Relaxed structures from a DFT study of N on O's site next to Zn on Sn's site in SnO2 (P42/mnm)

They can include metastable forms, forms that only their symmetry keeps from distorting, and reference structures, such as a clean host or a free molecule. Many lattices were held, and may come from another functional. Learned potentials proposed many of the starting structures, and made any amorphous part.

A supercell with the defect (1 N, 47 O, 23 Sn and 1 Zn atoms, charge +3), relaxed in r2SCAN:
72
Lattice="0 0 -9.602 -9.5191 0 3.2007 4.7596 9.5191 0" pbc="T T T"
Sn -2.551 2.537 -8.002
O 0.903 3.759 -8.026
O -0.931 5.62 -7.974
Sn 2.285 7.139 -8.002
O 0.849 8.592 -7.999
O -8.377 1.428 -6.541
O -1.404 3.203 -6.459
O 3.264 8.17 -6.46
Sn -4.768 0.005 -6.409
O -3.229 1.406 -6.447
O -6.296 3.25 -6.408
Sn 0.033 4.731 -6.404
Sn -4.82 4.772 -6.371
O 1.453 6.226 -6.377
O -3.412 6.343 -6.388
O -1.432 8.045 -6.39
Zn -4.577 8.127 -6.39
O -5.718 0.94 -4.823
O -0.832 0.872 -4.784
Sn -2.323 2.331 -4.803
O -3.842 3.8 -4.826
O 0.902 3.789 -4.813
O -0.947 5.604 -4.818
O -5.711 5.714 -4.802
Sn -2.291 7.133 -4.766
Sn 2.376 7.221 -4.797
O 0.92 8.647 -4.8
Sn -7.092 2.425 -4.738
O -3.757 8.623 -4.745
Sn -4.767 0.017 -3.197
O -3.244 1.422 -3.172
O -8.107 1.454 -3.244
O -1.433 3.239 -3.167
O -6.219 3.353 -3.182
Sn 0.024 4.729 -3.214
Sn -4.756 4.811 -3.218
O -3.261 6.196 -3.209
O 1.46 6.219 -3.225
O -1.409 8.05 -3.175
O 3.288 8.151 -3.139
Sn -4.62 9.369 -3.125
O -5.663 0.98 -1.604
Sn -7.144 2.383 -1.622
Sn -2.515 2.492 -1.593
O 0.906 3.769 -1.596
O -3.915 3.901 -1.583
O -0.903 5.613 -1.618
O -5.661 5.819 -1.638
Sn -2.309 7.065 -1.597
Sn 2.284 7.151 -1.59
O -3.756 8.501 -1.56
O 0.887 8.621 -1.606
O -0.611 1.159 -1.32
N -0.108 1.257 -0.155
O -6.23 3.401 -0.07
Sn -4.77 0.004 -0.005
O -8.031 1.443 -0.017
O -3.253 1.443 0.023
O -1.516 3.332 0.025
Sn -0.003 4.743 0
Sn -4.832 4.909 -0.01
O -3.24 6.169 0.012
O 1.406 6.172 0.008
O -1.397 8.03 -0.028
O 3.097 8.123 0.018
Sn -4.63 9.428 0.009
Sn -7.068 2.456 1.485
O -5.7 0.964 1.604
O -3.978 3.893 1.603
O -5.727 5.746 1.642
Sn -2.284 7.13 1.574
O -3.737 8.564 1.558

A supercell with the defect (1 N, 47 O, 23 Sn and 1 Zn atoms, charge +3), relaxed in HSE06:
72
Lattice="0 0 -9.602 -9.5191 0 3.2007 4.7596 9.5191 0" pbc="T T T"
Sn -2.568 2.553 -8.002
O 0.904 3.759 -8.022
O -0.926 5.619 -7.974
Sn 2.279 7.137 -7.999
O 0.854 8.603 -7.997
O -1.417 3.206 -6.46
O 3.269 8.161 -6.454
Sn -4.771 0.007 -6.408
O -3.236 1.418 -6.447
O -6.303 3.243 -6.406
Sn 0.03 4.729 -6.403
Sn -4.825 4.773 -6.368
O 1.451 6.229 -6.378
O -3.405 6.338 -6.386
O -1.438 8.046 -6.392
Zn -4.573 8.112 -6.389
O -5.718 0.94 -4.822
O -0.826 0.864 -4.786
Sn -2.324 2.329 -4.804
O -3.849 3.805 -4.825
O 0.902 3.79 -4.813
O -0.938 5.607 -4.817
O -5.716 5.706 -4.8
Sn -2.286 7.13 -4.764
Sn 2.372 7.22 -4.797
O 0.919 8.652 -4.8
Sn -7.087 2.43 -4.73
O -3.764 8.604 -4.73
Sn -4.765 0.017 -3.196
O -8.103 1.45 -3.245
O -3.247 1.432 -3.171
O -1.441 3.242 -3.17
O -6.219 3.349 -3.178
Sn 0.025 4.727 -3.215
Sn -4.756 4.816 -3.218
O -3.255 6.195 -3.207
O 1.46 6.222 -3.224
O -1.407 8.046 -3.176
O 3.289 8.145 -3.143
Sn -4.611 9.356 -3.117
O -5.666 0.972 -1.605
Sn -7.145 2.379 -1.621
Sn -2.522 2.506 -1.593
O 0.91 3.773 -1.598
O -3.92 3.909 -1.584
O -0.898 5.609 -1.62
O -5.667 5.814 -1.637
Sn -2.3 7.06 -1.597
Sn 2.28 7.148 -1.589
O -3.746 8.499 -1.559
O 0.892 8.627 -1.604
O -0.6 1.169 -1.312
N -0.095 1.271 -0.169
O -6.227 3.394 -0.071
Sn -4.768 0.004 -0.006
O -8.03 1.443 -0.017
O -3.257 1.457 0.023
O -1.531 3.341 0.026
Sn -0.002 4.739 0
Sn -4.837 4.915 -0.012
O -3.24 6.171 0.009
O 1.398 6.173 0.01
O -1.394 8.026 -0.027
O 3.099 8.092 0.021
Sn -4.624 9.418 0.003
Sn -7.064 2.458 1.481
O -3.744 8.547 1.545
O -5.7 0.963 1.601
O -3.988 3.902 1.606
O -5.731 5.74 1.641
Sn -2.282 7.128 1.572
O -8.378 1.429 3.052

A supercell with the defect (1 N, 47 O, 23 Sn and 1 Zn atoms, charge +3), relaxed in PBEsol:
72
Lattice="0 0 -9.602 -9.5191 0 3.2007 4.7596 9.5191 0" pbc="T T T"
Sn -2.547 2.532 -8.002
O 0.896 3.756 -8.025
O -0.929 5.623 -7.974
Sn 2.285 7.137 -8.003
O 0.837 8.581 -8.002
O -8.374 1.431 -6.536
O -1.402 3.202 -6.46
O 3.254 8.178 -6.463
Sn -4.763 0.006 -6.409
O -3.211 1.391 -6.447
O -6.301 3.254 -6.407
Sn 0.034 4.734 -6.404
Sn -4.817 4.767 -6.371
O 1.462 6.224 -6.374
O -3.416 6.349 -6.388
O -1.432 8.048 -6.39
Zn -4.59 8.108 -6.388
O -5.711 0.943 -4.825
O -0.821 0.872 -4.785
Sn -2.316 2.329 -4.805
O -3.845 3.792 -4.826
O 0.89 3.78 -4.813
O -0.948 5.604 -4.817
O -5.703 5.719 -4.802
Sn -2.291 7.139 -4.766
Sn 2.382 7.225 -4.797
O -3.756 8.639 -4.762
O 0.915 8.642 -4.799
Sn -7.096 2.422 -4.741
Sn -4.767 0.02 -3.197
O -3.231 1.411 -3.176
O -8.105 1.452 -3.245
O -1.434 3.239 -3.166
O -6.229 3.36 -3.184
Sn 0.026 4.729 -3.214
Sn -4.753 4.808 -3.22
O -3.257 6.195 -3.212
O 1.471 6.214 -3.227
O -1.419 8.06 -3.172
O 3.282 8.155 -3.135
Sn -4.619 9.364 -3.129
O -5.648 0.994 -1.605
Sn -7.146 2.382 -1.624
Sn -2.516 2.487 -1.593
O 0.897 3.762 -1.595
O -3.923 3.894 -1.581
O -0.897 5.617 -1.619
O -5.646 5.829 -1.641
Sn -2.31 7.063 -1.597
Sn 2.283 7.15 -1.589
O -3.766 8.491 -1.559
O 0.878 8.616 -1.606
O -0.61 1.163 -1.321
N -0.112 1.274 -0.153
O -6.242 3.412 -0.073
Sn -4.771 0.007 -0.006
O -8.022 1.437 -0.017
O -3.239 1.429 0.024
O -1.518 3.333 0.023
Sn -0.003 4.742 0
Sn -4.833 4.912 -0.01
O -3.23 6.161 0.015
O 1.416 6.163 0.007
O -1.407 8.039 -0.03
O 3.087 8.141 0.019
Sn -4.628 9.426 0.014
Sn -7.066 2.457 1.485
O -5.69 0.971 1.605
O -3.989 3.879 1.6
O -5.717 5.752 1.646
Sn -2.284 7.137 1.575
O -3.739 8.574 1.576

A supercell with the defect (1 N, 47 O, 23 Sn and 1 Zn atoms, charge +3), relaxed in RPBE:
72
Lattice="0 0 -9.602 -9.5191 0 3.2007 4.7596 9.5191 0" pbc="T T T"
Sn -2.529 2.512 -8.005
O 0.873 3.732 -8.029
O -0.904 5.65 -7.975
Sn 2.286 7.139 -8.007
O 0.8 8.542 -8.004
O -8.36 1.396 -6.51
O -3.17 1.351 -6.451
O -1.402 3.211 -6.463
O 3.228 8.212 -6.472
Sn -4.756 0.006 -6.409
O -6.313 3.277 -6.406
Sn 0.04 4.737 -6.405
Sn -4.805 4.756 -6.374
O 1.491 6.199 -6.373
O -3.384 6.315 -6.392
Zn -4.611 8.066 -6.394
O -1.446 8.075 -6.388
O -0.806 0.893 -4.784
O -5.69 0.968 -4.828
Sn -2.308 2.329 -4.804
O -3.853 3.763 -4.825
O 0.871 3.759 -4.812
O -0.937 5.621 -4.818
O -5.67 5.752 -4.81
Sn -2.291 7.147 -4.768
Sn 2.391 7.228 -4.797
O -3.762 8.646 -4.773
O 0.895 8.612 -4.798
Sn -7.102 2.42 -4.746
Sn -4.767 0.023 -3.2
O -8.1 1.443 -3.245
O -3.2 1.377 -3.175
O -1.439 3.251 -3.16
O -6.253 3.39 -3.191
Sn 0.029 4.733 -3.214
Sn -4.751 4.806 -3.221
O -3.236 6.17 -3.218
O 1.498 6.191 -3.229
O -1.445 8.092 -3.172
O 3.263 8.185 -3.131
Sn -4.632 9.374 -3.142
O -5.619 1.033 -1.606
Sn -7.146 2.387 -1.625
Sn -2.513 2.473 -1.592
O 0.88 3.739 -1.593
O -3.943 3.861 -1.583
O -0.871 5.652 -1.621
O -5.614 5.858 -1.642
Sn -2.317 7.067 -1.6
Sn 2.284 7.155 -1.588
O -3.801 8.467 -1.568
O 0.848 8.586 -1.609
O -0.609 1.155 -1.292
N -0.11 1.274 -0.118
O -6.268 3.444 -0.071
Sn -4.77 0.011 -0.007
O -8.008 1.421 -0.015
O -3.201 1.387 0.027
O -1.542 3.362 0.019
Sn -0.004 4.743 -0.002
Sn -4.825 4.91 -0.008
O -3.204 6.133 0.018
O 1.453 6.131 0.005
O -1.435 8.073 -0.039
O 3.055 8.2 0.02
Sn -4.631 9.428 0.014
Sn -7.065 2.46 1.488
O -5.669 0.995 1.607
O -4.005 3.835 1.596
O -5.682 5.787 1.65
Sn -2.277 7.145 1.573
O -3.74 8.572 1.575
